Calculated properties

B3 LiCl, partner: Li(001) | DFT-PBEsol | work of adhesion to Li(001) by PBEsol: 0.21 J/m² | wetting ratio with Li(001) by PBEsol: 0.21 | energy of the interface with Li(001) by PBEsol: 0.52 J/m²